Computed values

formula; system; functional; remark; quadrupole coupling C_Q of ¹⁷O [MHz]
melt-quenched amorphous InGaZnO4 (quench rate 3 K/ps); O atom (bonded to 1 Ga and 3 Zn at 1.88 to 2.13 Å), pristine structure from quench run 8; HSE06 on r2SCAN geometries; "such values missed their lab check; a learned potential made the glass"; 2.56